compound & space group & system & method & remark & result \\
\hline
V_O near the a-ZrO$_2$/a-Al$_2$O$_3$ interface & - & 4.2 Å from interface 1 in a-ZrO$_2$, coordinated by 3 Zr & HSE & one site in one model; a nearby site is lower; a lower state of another sort isn't counted; a lower structure may be missing; this method missed its lab check & effective Hubbard correlation energy U of the defect at charge +1 0.09 eV \\
glassy InGaZnO$_4$ & - & O atom (bonded to 2 In and 2 Ga; 3.08 Å from the defect) at interstitial H (charge +1; as a hydroxyl; nearest metals Zn at 2.2 Å, In at 2.6 Å, Ga at 2.7 Å, In at 2.8 Å and Ga at 2.9 Å) & r²SCAN & such values missed their lab check; a learned potential made the glass & oxygen-17 quadrupolar coupling C_Q -2.65 MHz; quadrupolar asymmetry 0.33 \\
AuAl intermetallic & P2$_1$/m & complex of one Au atom on an Al site and one Al vacancy, lattice parameter β = 92 deg & r²SCAN & not checked against measurements; a lower path may exist & saddle-point volume minus initial-state volume for a jump along b 6.3 Å³; effective attempt frequency ν* from the Vineyard formula, b direction 1.8 THz; absolute value of the imaginary vibrational frequency of the transition state for the hop along b 3.0 THz \\
titanium-doped wurtzite Al$_{0.67}$Sc$_{0.33}$N (6.25% of the cation sites) with 2.08% compensating cation vacancies & - & cell relaxed to zero stress, single Al$_{28}$Sc$_{16}$Ti$_3$N$_{48}$ SQS, all units switched together via the layered hexagonal phase & HSE06 on r2SCAN+rVV10 geometries & not checked against measurements & polarisation switching barrier 41.3 meV per formula unit \\